crystal & symmetry & system & theory & remark & result \\
\hline
a-In–Ga–Zn–O with cation ratio In:Ga:Zn = 5:1:3 & - & O atom (bonded to 4 In; 3.03 Å from the defect) at interstitial H (charge +1; as a hydroxyl; nearest metals Ga at 2.3 Å, In at 2.5 Å, Ga at 2.8 Å, In at 2.9 Å and Zn at 3.0 Å) & r2SCAN & such values missed their lab check; a learned potential made the glass; includes a lasting rearrangement of the glass; the sign means little, as η is near 1 & C_Q(¹⁷O) 1.44 MHz; EFG asymmetry parameter η 0.95 \\
the gas-phase silylation Hf(N(CH3)2)3Cp + SiH4 → Hf(N(CH3)2)2(SiH3)Cp + HN(CH3)2 & - & - & ωB97M-V//ωB97X-D3(BJ) & - & Eckart κ(T) for the highest transition state at T = 100 °C 1; Eckart κ(T) for the highest transition state at T = 200 °C 1; Eckart κ(T) for the highest transition state at T = 300 °C 1; Eckart κ(T) for the highest transition state at T = 400 °C 1 \\
MgAl2O4 spinel & Fd-3m & Re on Al's site & DD-RSH-CAM & spin-orbit coupling matters here, and is left out; less sure for a partly filled d or f shell; the host's gap may be too wide & (3+/2+) level relative to the valence band maximum 1.74 eV; (3+/2+) level's depth below the conduction band minimum 7.50 eV; (2+/+) level relative to the valence band maximum 2.69 eV; (2+/+) level's depth below the conduction band minimum 6.55 eV; (+/0) level relative to the valence band maximum 6.07 eV; (+/0) level's depth below the conduction band minimum 3.16 eV \\
H loss from adsorbed HCOOH to give COOH* and H* on Rh(111) after preadsorption of 1.9 C5H5 per nm² & - & supercell area of 1.57 nm² & r2SCAN+rVV10//rev-vdW-DF2 & the same calculation in rev-vdW-DF2 missed its lab check on clean surfaces' barriers; an adsorbed state may be short-lived; the slab's lower magnetic state isn't used & activation energy (E_a) relative to the adsorbed reactant state 0.34 eV \\
Mg/Mo co-substituted wurtzite GaN with cation-site fractions of 37.5% Mg and 12.5% Mo & - & stress-free, Ga₂₄Mg₁₈Mo₆N₄₈ SQS supercell, one configuration & LDA & not checked against measurements & unit-cell parameter a 3.267 angstrom; c 5.146 angstrom \\
zinc blende AlN with Li on 8.33% of the cation sites and P on 8.33% of the cation sites & - & stress-free, one quasi-random Al40Li4P4N48 cell & LDA & not checked against measurements & unit-cell parameter a 4.324 angstrom \\
amorphous In-Ga-O with In:Ga = 1:5 & - & Ga atom (bonded to 4 O; 3.91 Å from the defect) at interstitial H (charge -1; as a hydroxyl; nearest metals Ga at 2.4 Å, Ga at 2.5 Å, Ga at 2.5 Å, Ga at 2.7 Å and Ga at 2.8 Å) & r2SCAN & not checked against measurements; a learned potential made the glass; metals trap two of the electrons, and in HSE06 such forms are almost never as stable as charge +1; without the cell's charged background, about 0.2 eV higher per unit of positive charge; with the core hole its sign may differ & initial-state Ga 1s core-level binding energy shift relative to the Ga average in the defect-free film 0.18 eV; initial-state ΔBE(Ga 1s) vs. the same atom without the defect -0.01 eV \\
initially adsorbate-free Cu(110) slab with Cl added at an areal density of 16.7 nm⁻² & - & recoil ejection of Cl from the surface, single trajectory, Cl bonded to 2 Cu atoms of the slab and 2.61 Å lower than the highest atom, given 5.866 eV of kinetic energy along the outward normal, 0.72 nm² supercell, T = 0 K & r2SCAN molecular dynamics & - & chlorine height increase Δh at 9.37 fs 0.52 angstrom; chlorine height increase Δh at 19.5 fs 1.05 angstrom; chlorine height increase Δh at 29.69 fs 1.57 angstrom; chlorine height increase Δh at 40.27 fs 2.08 angstrom; chlorine height increase Δh at 49.9 fs 2.51 angstrom; chlorine height increase Δh at 62.9 fs 3.04 angstrom \\